{"compound": "aqueous-phase oxidation of the Ge-Ge bond of Ge(OH)3-GeH3 (Ge cluster model) by H2O2 + NH3", "system": "3 extra waters included explicitly, relative to the preassociated etchant at 1 M, multistep oxidation path", "method": "ωB97M-V/C-PCM//B3LYP-D4", "remark": "this method missed its lab check; probably too high, as this functional overestimates saddles with a long O-O bond; ωB97M-V's barriers for Ge and SiGe are far above those from measured etch rates", "Gibbs energy barrier at 25 °C (largest rise from the reactants or any minimum reached first) [kJ/mol]": 100.9, "log10 of the Eyring rate per bond in s⁻¹ (25 °C, 1 mol/L of preassociated etchant)": -4.9}
{"compound": "wet chemical oxidation of the In-Sb bond in InSb (cluster model InCl2(H2O)-SbH2) by aqueous H2O2", "system": "3 further explicit waters, etchant at 1 mol/L, a second alternative to the lowest path found, multistep oxidation", "method": "r²SCAN-D4/SMD//B3LYP-D4", "remark": "this method missed its lab check; rough, as a constrained structure stands in for a saddle; a closed shell was kept, though an open one is lower; the metal has fewer neighbors than in many solids, so may react far more easily than its film; the metal may hold too few waters; ωB97M-V's barriers on metals are below measured ones", "Gibbs energy barrier at 25 °C (largest rise from the reactants or any minimum reached first) [kJ/mol]": 53.1}
{"compound": "the aqueous oxidation of the Si-H bond of SiH(GeH3)2-H (a cluster model of SiGe) by H2O2 with NH3", "system": "3 further explicit waters, etchant at 1 mol/L, its parts already together, multistep oxidation", "method": "PBE0-D3(BJ)/SMD//B3LYP-D4", "remark": "this method missed its lab check", "Gibbs energy barrier at 25 °C (largest rise from the reactants or any minimum reached first) [kJ/mol]": 100.4, "log10 of the Eyring rate per bond in s⁻¹ (25 °C, 1 mol/L of preassociated etchant)": -4.8}
{"compound": "the aqueous oxidation of the Ge-Ge bond of GeH2(GeH3)-GeH3 (a cluster model of germanium) by HO2⁻", "system": "no further explicit waters, etchant at 1 mol/L, one-step oxidation", "method": "PBE0-D3(BJ)/SMD//B3LYP-D4", "remark": "this method missed its lab check; with so few waters the barrier may be far off; ωB97M-V's barriers for Ge and SiGe are far above those from measured etch rates", "Gibbs energy barrier at 25 °C (largest rise from the reactants or any minimum reached first) [kJ/mol]": 73.4, "log10 of the Eyring rate per bond in s⁻¹ (25 °C, 1 mol/L of etchant)": -0.1}
{"compound": "the aqueous cleavage of the Si-Ge bond of Si(GeH3)(SiH3)(OH)-GeH3 (a cluster model of SiGe) by OH⁻", "system": "3 further explicit waters, etchant at 1 mol/L, associative path", "method": "ωB97M-V/SMD//B3LYP-D4", "remark": "this method missed its lab check; ωB97M-V's barriers for Ge and SiGe are far above those from measured etch rates", "Gibbs energy barrier at 25 °C (largest rise from the reactants or any minimum reached first) [kJ/mol]": 57.9, "log10 of the Eyring rate per bond in s⁻¹ (25 °C, 1 mol/L of etchant)": 2.7, "log10 of the second-order Eyring rate constant per bond in L mol⁻¹ s⁻¹ (25 °C, dilute limit)": 5.3}
{"compound": "aqueous acid attack by H3O⁺ on cluster-modeled low-k organosilicate (Si(OH)3-CH3) with hydrolytic Si-C bond rupture", "system": "6 additional explicit waters, etchant concentration 1 mol/L, direct mechanism with no adduct formation, alternative to the lowest-energy path located", "method": "LC-ωPBE-D3(BJ)/SMD//B3LYP-D4", "remark": "this method missed its lab check; probably too high, as the hydronium must stay beside the bond", "Gibbs energy barrier at 25 °C (largest rise from the reactants or any minimum reached first) [kJ/mol]": 179.3}
{"compound": "the aqueous cleavage of the Ge-O bond of Ge(OH)3-OH by H2O2 (keeping its O-O bond)", "system": "3 further explicit waters, etchant at 1 mol/L, associative path", "method": "PBE0-D3(BJ)/SMD//B3LYP-D4", "remark": "this method missed its lab check", "Gibbs energy barrier at 25 °C (largest rise from the reactants or any minimum reached first) [kJ/mol]": 50.3, "log10 of the Eyring rate per bond in s⁻¹ (25 °C, 1 mol/L of etchant)": 4.0}
{"compound": "the aqueous cleavage of the Hf-O bond of Hf(OH)3-OAl(OH)2(H2O) (a cluster model of doped or mixed HfO2) by H2O2 (keeping its O-O bond)", "system": "3 further explicit waters, etchant at 1 mol/L, an alternative to the lowest path found, a path on which the metal first binds the new group", "method": "r²SCAN-D4/SMD//B3LYP-D4", "remark": "this method missed its lab check; the metal has fewer neighbors than in many solids, so may react far more easily than its film; the metal may hold too few waters; ωB97M-V's barriers on metals are below measured ones; forms with a further bridge, which can be much lower, were left out", "Gibbs energy barrier at 25 °C (largest rise from the reactants or any minimum reached first) [kJ/mol]": 55.3}
{"compound": "the aqueous cleavage of the Al-N bond of Al(NH2)2(NH3)-NHAl(NH2)2(NH3) (a cluster model of AlN) by H3PO4", "system": "3 further explicit waters, etchant at 1 mol/L, a path on which the metal first binds the new group", "method": "r²SCAN-D4/SMD//B3LYP-D4", "remark": "this method missed its lab check; the metal has fewer neighbors than in many solids, so may react far more easily than its film; the metal may hold too few waters; ωB97M-V's barriers on metals are below measured ones; forms with a further bridge, which can be much lower, were left out", "Gibbs energy barrier at 25 °C (largest rise from the reactants or any minimum reached first) [kJ/mol]": 59.5, "log10 of the Eyring rate per bond in s⁻¹ (25 °C, 1 mol/L of etchant)": 2.4}
{"compound": "aqueous Si-Br bond hydrolysis in the halogen-etched Si model cluster Si(SiH3)3-Br", "system": "associative mechanism, in pure water, 2 extra water molecules treated explicitly", "method": "LC-ωPBE-D3(BJ)/SMD//B3LYP-D4", "remark": "this method missed its lab check; rough, as its top isn't a saddle", "Gibbs energy barrier at 25 °C (largest rise from the reactants or any minimum reached first) [kJ/mol]": 27.2, "log10 of the Eyring rate per bond in s⁻¹ (25 °C, in pure water)": 8.0}
{"compound": "splitting of the silicon–nitrogen bond of SiF2-NH in the SiF2NH(SiH2NH)3 ring, a molecular model of silicon nitride, on reaction with HF in water", "system": "3 additional explicit water molecules, 1 M etchant, associative mechanism", "method": "PBE0-D3(BJ)/SMD//B3LYP-D4", "remark": "this method missed its lab check; ωB97M-V's Si-N barriers are far below those from measured etch rates", "Gibbs energy barrier at 25 °C (largest rise from the reactants or any minimum reached first) [kJ/mol]": 36.2, "log10 of the Eyring rate per bond in s⁻¹ (25 °C, 1 mol/L of etchant)": 6.5}
{"compound": "AcOH-assisted H₂O cleavage of the Si-N bond of Si(NHSiH3)2(OH)-NHSiH3 in water (Si₃N₄ cluster model)", "system": "3 additional explicit water molecules, 1 M etchant, associative mechanism", "method": "PBE0-D3(BJ)/SMD//B3LYP-D4", "remark": "this method missed its lab check; ωB97M-V's Si-N barriers are far below those from measured etch rates", "Gibbs energy barrier at 25 °C (largest rise from the reactants or any minimum reached first) [kJ/mol]": 62.1, "log10 of the Eyring rate per bond in s⁻¹ (25 °C, 1 mol/L of etchant)": 1.9}